1. Ruddlesden-Popper Ba2ZrO4 [I4/mmm], interstitial P: r2SCAN change of the cell's net moment with one P atom added 1 μB
2. La2OSe2 [P21/c]: r2SCAN electronic permittivity by r2SCAN 6.36
3. Pd14AgSb [P4/mmm]: r2SCAN volume 15 Å³ per atom
4. WIr2(103) surface [Pnma, No. 62]: r2SCAN surface energy 3.2 J/m²
5. ordered Sn0.5Ge0.5Se [Pmc21, No. 26]: DD-r2SCANH with spin-orbit coupling computed band gap 1.1 eV
6. TbAgGa2 [Cmcm, No. 63]: r2SCAN formation energy -0.5 eV per atom
7. Gd2Mo3O12 [C2/c, No. 15]: r2SCAN lowest optical vibration at Γ 49 cm⁻¹
8. Y5AsTe4(10-110) surface [R-3m, No. 166]: r2SCAN (remark: on (1 0 −1 10), O next to Y, H to As and Y) barrier to splitting adsorbed H2O in r2SCAN 0.74 eV, transition-state energy for splitting H2O in r2SCAN -0.125 eV
9. Zr3O3N2 [Cmcm, No. 63], Sc_{Zr}: the study of a defect (r2SCAN, against HSE06's band edges) defect's formation energy in mid-gap, under the growth that favours it 1.25 eV
10. anatase TiO2: r2SCAN+rVV10 bulk modulus 201 GPa [experimental value: bulk modulus = 179 GPa (anatase)]
11. rock-salt MgS [Fm-3m], Li on Mg's site: the study of a defect (r2SCAN, against HSE06's band edges, with one trapped carrier's self-interaction removed) dopant's formation energy in mid-gap -0.43 eV
12. VFe [Fd-3m, No. 227]: r2SCAN formation energy -0.1 eV per atom